Crystal & Symmetry & experiment & Functional & Remark & ΔH$_f$ [eV per atom] \\
\hline
ordered Ta$_{1.5}$Nb$_{0.5}$Mo & P4/mmm, No. 123 & - & r2SCAN meta-GGA & - & -0.13 \\
ZnCd$_2$Ca$_2$Te$_5$ & R3m, No. 160 & - & HSE06 hybrid DFT & - & -0.94 \\
In2B3As2Sb3 & R3m & - & DFT-LDA & - & 0.29 \\
MoV$_3$Si$_2$Ge$_2$ & Pmm2, No. 25 & - & r2SCAN meta-GGA & - & -0.17 \\
V5Fe3 & Cmmm & - & r2SCAN meta-GGA & doubtful & -0.08 \\
Sn$_3$IrLa & I4mm, No. 107 & - & revTPSS & - & -0.64 \\
SnPt2Se6 & P-3m1 & - & OFR2 & doubtful: it includes the strain energy of another functional's geometry & -0.42 \\
MoWSnS$_6$ & Cm, No. 8 & - & rVV10 & - & -0.59 \\
XeBr$_2$ & I4/mmm, No. 139 & - & SevenNet-0+D3(BJ) (machine-learned potential) & doubtful: it relaxed to a cell whose proportions differ from the given one's by over 8% & -0.04 \\
CaBa$_2$B$_2$S$_6$ & C2/m, No. 12 & - & GGA-PBEsol & - & -1.43 \\
MoSn$_2$S$_3$Te$_3$ & P3m1, No. 156 & - & r2SCAN meta-GGA & doubtful: it includes the strain energy of another functional's geometry & -0.22 \\
MgLi$_2$GeSe$_2$S$_2$ & C2, No. 5 & - & HSE06 hybrid DFT & - & -1.09 \\
CuIn & P6$_3$/mmc, No. 194 & - & HSE06 hybrid DFT & - & 0.02 \\
kesterite ZnCu$_2$GeTe$_4$ & - & - & HSE06 hybrid DFT & doubtful: it includes the strain energy of another functional's geometry & -0.31 \\
BiSb$_3$S$_4$F$_4$ & Pm, No. 6 & - & r²SCAN+D3(BJ) & - & -1.31 \\
Au$_2$Ba & P6/mmm, No. 191 & - & PET-OMat-S (machine-learned potential) & - & -0.76 \\
ordered LaSb$_{0.2}$P$_{0.8}$ & Immm, No. 71 & - & OFR2 & doubtful: it includes the strain energy of another functional's geometry & -1.63 \\
TiMoSi & Ima2 & - & GGA-PBEsol & - & -0.61 \\
ZnAgCa$_2$ & P4/mmm, No. 123 & - & r²SCAN+SOC & - & -0.24 \\
Pb$_4$GaZnCo$_6$ & P6/mmm, No. 191 & - & PET-OMat-S (machine-learned potential) & - & 0.26 \\
Ga7P3N3Sb & R3m & - & GGA-PBEsol & - & -0.12 \\
LuGe$_2$NbO$_8$ & I$\bar{4}$, No. 82 & - & DFT-LDA & doubtful: it includes the strain energy of another functional's geometry & -2.71 \\
ScPt2Zn3 & P6/mmm & - & GGA-PBEsol & - & -0.66 \\
ordered Hf$_{0.25}$Ti$_{0.25}$Zr$_{0.5}$S$_{0.5}$Se$_{1.5}$ & P1, No. 1 & - & DFT-LDA & doubtful: it includes the strain energy of another functional's geometry & -1.33 \\
γ-FeSi$_2$ & - & FeSi2 (β-lebeauite, Cmce): formation enthalpy = -19.4 kcal/mol, or -0.28 eV/atom (298 K) & r2SCAN meta-GGA & - & -0.07 \\
PdV$_2$N & P6$_3$/mmc, No. 194 & - & DFT-LDA & doubtful: it includes the strain energy of another functional's geometry & -0.94 \\
AlTi$_2$HfC$_4$ & Pmmm, No. 47 & - & GGA-PBEsol & - & -0.48 \\
InZnCsBr$_2$Cl$_4$ & C2, No. 5 & - & revTPSS & doubtful: it includes the strain energy of another functional's geometry & -1.30 \\
Mn6GaSn2Si3 & Cmmm & - & GGA-PBEsol & - & -0.09 \\
InSc$_2$YN & P4/mmm, No. 123 & - & DFT-LDA & - & -1.34 \\
GaCuPdBa & R3m, No. 160 & - & r2SCAN meta-GGA & - & -0.48 \\
ordered In$_{0.5}$Al$_{0.5}$P$_{0.25}$Sb$_{0.5}$As$_{0.25}$ & C2, No. 5 & - & SCAN & doubtful: it includes the strain energy of another functional's geometry & -0.33 \\